Simulation summary

ordered In$_{0.25}$Al$_{0.75}$Sb$_{0.5}$P$_{0.5}$ (space group No. 156) by HSE06 -> computed minimum direct energy gap 0.821 eV, hole effective mass (harmonic mean over directions) 0.254 m_e, polycrystalline shear modulus in the Voigt-Reuss-Hill approximation 35.50 GPa, Hill-averaged Young's modulus 90.09 GPa, elastic constant C$_{11}$ 115.9 GPa, elastic constant C$_{12}$ 42.98 GPa
Pb3Hg2S3Te2 (space group R3m) by HSE03+SOC (remark: doubtful: the gap is so narrow that the bands may be crossed or inverted) -> computed band-gap energy 0.1 eV
In2S3 (space group R-3c), at 4 GPa by optB88-vdW -> computed minimum direct energy gap 0.910 eV [expt.: In2S3 (β, I41/amd) at ambient pressure: smallest direct gap 2.03 eV (300 K, optical)]
silver gallium telluride (space group No. 122), under uniaxial strain of -2.25% in the [110] direction by PBEsol -> computed band-gap energy 0.3 eV [expt.: unstrained AgGaTe2 (chalcopyrite, I-42d): band gap 1.35 eV]
Ca$_{2}$MgVO$_{4}$ (space group No. 65) by HSE06 (remark: not the ground state) -> net spin moment 0.4 μB/atom
Ti$_{3}$NbW$_{2}$Al$_{2}$ (space group No. 107) by PBEsol -> B$_{0}$ 162 GPa
Ca4S3Se (space group P4/mmm) by r2SCAN -> average volume per atom 24 Å³/atom
VS2 (space group R-3m), on the lattice of TaS2 by rVV10+SOC -> near-Fermi-level density of states (DOS, window half-width ≈ 0.2 eV) 0.461 states/eV per atom, maximum atom-resolved spin moment 1.082 μB, max. abs. orbital moment on a single atom 0.014 μB
RhCu (space group No. 141) by SevenNet-l3i5 (machine-learned potential) -> lowest Γ-point phonon frequency excluding acoustic modes (imaginary reported as negative) 97.88 cm-1
BeCdSn$_{2}$Sb$_{4}$ (space group No. 82) by PBEsol -> average volume per atom 31 Å³/atom
fergusonite lutetium niobate (space group No. 15), uniaxial [100] strain of +2.4%, laterally clamped by r2SCAN (remark: without LO-TO splitting) -> top zone-centre optical mode 796 cm-1
TiRh4 (space group I4/mmm) by MACE-MPA-0 (machine-learned potential) (remark: without LO-TO splitting) -> top zone-centre optical mode 186 cm-1
Ta$_{3}$Mn (space group No. 123) by BLYP -> average volume per atom 17 Å³/atom
Cu$_{2}$SnTe$_{3}$ (space group No. 44) by HSE06 (remark: doubtful) -> computed minimum direct energy gap 0.294 eV
La$_{2}$ZnO$_{4}$ (space group No. 139) by PBEsol+SOC -> hole effective mass (harmonic mean over directions) 0.728 m_e
LaCuSi$_{2}$ (space group No. 166) by PBEsol+SOC -> computed band-gap energy 0.0 eV